Calculated properties

At the binary-encounter-Bethe (BEB) theory on G0W0 levels//ωB97X-D3(BJ) level, gaseous VF3 (name: vanadium trifluoride) (remark: not checked against measurements) shows a ⟨σ_ion v⟩ for Maxwellian electrons at kT_e = 2 eV of 4.2e-17 m³/s, a ⟨σ_ion v⟩ for Maxwellian electrons at kT_e = 3 eV of 5e-16 m³/s, a ⟨σ_ion v⟩ for Maxwellian electrons at kT_e = 5 eV of 4.6e-15 m³/s and a ⟨σ_ion v⟩ for Maxwellian electrons at kT_e = 10 eV of 3.2e-14 m³/s.

According to r²SCAN, bulk SiGe (F-43m) in which 3.12% of the germanium sites are occupied by cadmium (impurity density 7.3×10²⁰ cm⁻³) (ordered alloy, periodically repeated neutral dopants, lattice constants fixed at the undoped r2SCAN values, no SOC) (remark: not checked against measurements) has a conduction band energy at the L point with respect to the CBM in the pristine host of 0.421 eV and a L-valley energy shift with respect to the CB edge due to doping of 0.012 eV.

According to LAK on r2SCAN geometries, an O atom (bonded to 1 In and 2 Ga; 2.95 Å from the defect) at an O vacancy holding one H (charge +1; as H on metal; the missing O was bonded to 4 In; nearest metals In at 2.2 Å, In at 2.2 Å, In at 2.5 Å, In at 2.6 Å and Ga at 3.6 Å) in non-crystalline In-Ga oxide of metal composition In:Ga = 2:1 (remark: such values missed their lab check; a learned potential made the glass) has a C_Q(¹⁷O) of 5.29 MHz.

According to harmonic transition-state theory on r2SCAN+rVV10//rev-vdW-DF2, the reaction CH3CH(CH3)CH3* → CH3CH(CH2)CH3* + H* on Al-terminated γ-TiAl(110) precovered with 4.4 Al(CH3) per nm² (1.37 nm² surface supercell) (remark: the same calculation in rev-vdW-DF2 missed its lab check on clean surfaces' barriers; the slab's lower magnetic state isn't used) has a log10(k_f/s⁻¹) at 200 °C of -6.1, a log10(k_f/s⁻¹) at 300 °C of -3.0, a log10(k_f/s⁻¹) at 400 °C of -0.8, a 300 °C reverse rate constant per site at unit coverages, log10(k/s⁻¹) of 5.5 and a log10 of the probability of reaction per impinging gas molecule at 300 °C, provided the layer does not block it of -16.1.

At the r2SCAN on HSE06 geometries level, Ga(Ge)–Ga(Ge) in rutile germanium(IV) oxide in P42/mnm (charge 0, spin 1, about Cs symmetry, nucleus: Ga with 6 O at 1.89 to 2.06 Å, part of the defect, 2.06 Å from the atom with the most spin) shows a C_Q(⁶⁹Ga) of -13.1 MHz and a Voronoi spin population of the atom of -0.007 electrons.

According to HSE06 + transition-state theory with a kT/h prefactor, an N vacancy near the interface of HfO2 on GaN(0001) (1.5 Å into the GaN from interface 1, the Ga face, (0001), of GaN against HfO2, total charge +2, reaction: H in the N vacancy → the vacancy + H on a nearby anion) (remark: one path at one site in one model; an end point may not be fully relaxed; the products have a lower arrangement; not checked against measurements) has a log10 k_−1 (k_−1 in s⁻¹, reverse step, ZPE-corrected) at 125 °C of 4.4 and a log10 k_−1 (k_−1 in s⁻¹, reverse step, ZPE-corrected) at 400 °C of 8.1.

At the harmonic transition-state theory on RPBE//rev-vdW-DF2 level, the reaction SiH3CH3* → CH3* + SiH3* on Si-terminated IrSi(011) (axes b < a < c) precovered with 5.1 F per nm² (1.57 nm² surface supercell) (remark: it may split as it lands; the barrier may be too high, as the path starts above the reactants' lowest state; the surface itself rearranges; the layer rearranges into a higher form than its reference, and a lower one may exist) shows a log10(k_f/s⁻¹) at 200 °C of -22.6, a log10(k_f/s⁻¹) at 300 °C of -16.5 and a log10(k_f/s⁻¹) at 400 °C of -12.2.

According to ωB97M-V with measured sublimation enthalpies, the reaction MoH2Cp2(g) + 16 N2H4(g) → Mo(s) + 10 HCN(g) + 22 NH3(g) (remark: this method missed its lab check) has a heat of reaction at 298 K (ΔH) of -14.29 eV.

At the HSE level, an Ag(Zr) center in monoclinic zirconium(IV) oxide (total spin moment of 1 μB in the 0 charge state and 0 μB in the -1 charge state) (remark: one charge is never the lowest (negative U); the same atoms are lower as another defect; the host also self-traps holes; from an extrapolated curve; such barriers missed their lab check, and real ones can be far lower) shows a classical hole-capture energy barrier from the crossing of the configuration-coordinate curves, initial charge -1 of 0.01 eV and a non-radiative hole-capture barrier by Marcus theory, starting from charge state -1 of 0.02 eV.

At the r²SCAN level, interstitial In near the a-HfO2/a-In3GaZn2O8 interface (2.3 Å into the amorphous In3GaZn2O8 from interface 1, bonded to 5 O at charge +3, bonded to 1 In + 4 O at charge +1, Fermi level at the VBM of amorphous In3GaZn2O8, against tetragonal In) (remark: one site in one model; includes a wider rearrangement of the stack; not checked against measurements) shows an E^f (q = +3) of -3.45 eV and an E^f (q = +1) of -0.58 eV.

At the r²SCAN level, an O atom (bonded to 3 In and 1 Zn; 2.74 Å from the defect) at an O vacancy (charge +2; the missing O was bonded to 1 In and 3 Zn; nearest metals Zn at 1.9 Å, Zn at 2.4 Å, Zn at 2.4 Å, In at 2.6 Å and Zn at 3.1 Å) in amorphous In-Ga-Zn-O (In:Ga:Zn = 2:1:2) (remark: not checked against measurements; a learned potential made the glass; without the cell's charged background, about 0.2 eV higher per unit of positive charge; with the core hole its sign may differ) shows a ΔE_B(O 1s, initial state) with respect to the pristine-film O average of 1.00 eV and an initial-state O 1s core-level binding energy shift relative to the same atom in the defect-free structure of 0.53 eV.

At the r2SCAN ΔSCF on r2SCAN+rVV10 geometries level, a surface Hf atom (bonded to 6 O, and to O of the adsorbate; 1.1 Å below the adsorbate-free surface's top heavy atom) beside intact adsorbed acetic acid on hydroxylated monoclinic HfO2(001), with 7.6 bridging OH per nm² (coverage 0.95 per nm²) (remark: its lab check passed, but had no case like this; at best metastable, as a reacted form is lower; less sure for a transition metal in a compound) shows a Hf 4f7/2 binding energy shift relative to the substrate peak of 0.07 eV, a Hf 4f7/2 initial-state shift vs. the substrate line of -0.13 eV and a ΔBE_final(Hf 4f7/2) vs. substrate peak of 0.20 eV.

According to LAK on r2SCAN geometries, an O atom (neighbours Ga at 1.83 Å (which has 4 O), Zn at 2.02 Å (4 O), In at 2.09 Å (5 O); 2.58 Å from the defect) at an O vacancy (charge +2; the missing O was bonded to 2 In, 1 Ga and 1 Zn; nearest metals Zn at 2.2 Å, Ga at 2.3 Å, In at 2.5 Å, In at 2.5 Å and Ga at 3.2 Å) in amorphous In-Ga-Zn oxide (In:Ga:Zn = 4:1:1) (remark: such values missed their lab check; a learned potential made the glass; includes a lasting rearrangement of the glass) has a C_Q(¹⁷O) of 5.30 MHz and a η (EFG) of 0.53.

According to r2SCAN molecular dynamics, one impact of a neutral 25 eV Ar atom on amorphous SiO2 with OSiMe3 and OH coverages of 2.1 and 2.1 nm⁻² respectively (incidence ⊥ surface, H 1.65 Å off the incident axis at height 1.5 Å, O 0.92 Å off it at depth 1.2 Å, slab T = 0 K, depth from the top host atom (+ below, − above)) (remark: the total energy wasn't well conserved; one trajectory, not a mean; a learned potential made the glass) has a slab kinetic energy at 37.4 fs of 1.68 eV, a slab kinetic energy at 40 fs of 3.17 eV, a slab kinetic energy at 77 fs of 10.18 eV, a slab kinetic energy at 136.3 fs of 10.50 eV, a slab kinetic energy at 225 fs of 9.30 eV and a slab kinetic energy at 330.9 fs of 7.99 eV.

At the r2SCAN-D4//ωB97X-D3(BJ) level, the gas-phase dissociation SeH(NHtBu) → Se(NHtBu) + H (remark: not checked against measurements) shows a BDE(0 K) of 2.63 eV.

At the HSE06 on r2SCAN geometries level, an O atom (bonded to 4 In at 2.07 to 2.47 Å) in amorphous In-Ga-Zn-O (In:Ga:Zn = 1:1:2) (non-defective cell, melt-quench realization 7) (remark: such values missed their lab check; a learned potential made the glass) shows a C_Q(¹⁷O) of -4.24 MHz.

At the HSE06-D3(BJ)//r2SCAN+rVV10 level, the reaction NH3(g) → NH2* + H* (dissociative adsorption; NH2 goes to the In atom and H to the N atom) at two bonded surface atoms (bare In and bare N) on clean GaN(10-10) (1.32 nm² cell) (remark: r2SCAN+rVV10 missed its lab check on barriers) shows an activation barrier relative to the adsorbed state of 0.83 eV, an apparent barrier referenced to separated reactants of -0.86 eV and an E_a,rev of 1.25 eV.

According to r2SCAN with half a core hole, a hydroxyl's O at interstitial H (charge +1) in amorphous In-Ga-Zn-O (In:Ga:Zn = 10:1:1) (remark: such values missed their lab check; a learned potential made the glass; some sites aren't minima in HSE06; some sites include a lasting rearrangement of the glass) has a ⟨E_onset⟩ of the O K edge (mean of 13 sites coordinated to 3 In, σ_abs = 0.25 Mb, broadening 1 eV, aligned to exp. ZnO peak) of 533.29 eV, a normalized first moment of the O K-edge absorption spectrum over 528–548 eV (1 eV broadening, calibrated to the measured ZnO peak, 28-site average) of 539.92 eV, a min E_centroid across 28 sites for O K-edge XAS (528–548 eV, 1 eV broadening, calibrated on the measured ZnO peak) of 539.47 eV, a center of gravity of the O K-edge absorption spectrum between 528 and 548 eV (broadened by 1 eV, calibrated against the measured peak of ZnO, highest of 28 sites) of 540.45 eV, an O K-edge centroid scatter (1σ, 28 sites) of 0.27 eV and an O K-edge NEXAFS centroid position (528 to 548 eV, broadened by 1 eV, energy axis calibrated on the experimental ZnO peak, mean of the 6 absorbing sites with a first coordination shell of 2 In) of 539.83 eV.

At the PBEsol on r2SCAN geometries level, a Zn(Al) center in Al3Ni2 in P-3m1 (most stable of the symmetry-inequivalent sites) (remark: not checked against measurements) shows a heat of solution of zinc (references: bulk Zn and bulk Al) of 0.78 eV.

At the r²SCAN level, a Zn atom (bonded to 3 O; to 4 O without the defect; 2.48 Å from the defect) at an O vacancy (charge 0; the missing O was bonded to 1 In and 3 Zn; nearest metals In at 1.7 Å, Zn at 1.8 Å, Zn at 2.1 Å, Zn at 2.5 Å and In at 3.3 Å) in non-crystalline In-Zn oxide of metal composition In:Zn = 1:3 (remark: not checked against measurements; a learned potential made the glass; it may ionize in a larger cell; with the core hole its sign may differ) shows a ΔE_B(Zn 1s, initial state) with respect to the pristine-film Zn average of 0.50 eV and an initial-state Zn 1s core-level binding energy shift relative to the same atom in the defect-free structure of 0.71 eV.

At the RPBE ΔSCF on r2SCAN+rVV10 geometries level, a C atom (in CHF2; bonded to H and 2 F, and to O of the surface) of reacted CF2 (turned into CHF2 (with H from the slab, on O)) on (111) surface of TiN with a full oxygen overlayer where the next nitrogen layer would lie and hydrogen on every third oxygen atom (adsorbate coverage of 1.08 per nm²) (remark: not checked against measurements; an idealized termination; other products may be lower) shows a C 1s BE shift from C with 2 bonded F neighbors in CF2 vapor (WF of the adsorbate-free surface added) of -3.37 eV.

At the r2SCAN+rVV10 level, a surface Si atom (bonded to 4 Ni, and to N of the adsorbate; level with the adsorbate-free surface's top heavy atom) beside intact adsorbed pyrrole on pristine NiSi(010) in the Pnma setting with b as the smallest lattice parameter (adsorbate coverage of 0.89 per nm²) (remark: the thin slab distorts; the surface is metastable, as it has a lower form) shows a min. Si-Ni bond distance of 2.28 Å, a maximum bond distance r_max(Si–Ni) of 2.37 Å and a substrate–adsorbate bond distance d(Si–N) of 2.00 Å.

According to r²SCAN, vacant O site near the junction of HfO2 with the (001) surface of Si (2.7 Å into the amorphous HfO2 from interface 1, the upper (001) face of Si against HfO2, total charge 0, reaction: the O vacancy + H2 → 2 H on its cations) (remark: one path at one site in one model; the H2 is bound to the site; a doubtful saddle; no saddle lies above both ends; not checked against measurements) has an energy at the top of the minimum-energy path relative to the unreacted neutral site and isolated H2 of 0.57 eV.

According to GGA-PBEsol, the band of the bend of OH bonded to Ga (the lower in wavenumber of 2 such; one mode per cell) at the reacting site before the step O-ZrCl3* + H2O → O-ZrCl2(OH)* + HCl (earlier: ZrCl4 binds at O-H and loses Cl as HCl) on amorphous InGaZnO4 with 6.9 OH/nm² (1.2 nm² supercell) (remark: such values missed their lab check in r2SCAN+rVV10; one small patch, and a learned potential made the glass; other bonds also changed, which the equation doesn't show) has a wave number (harmonic) of 836 cm-1.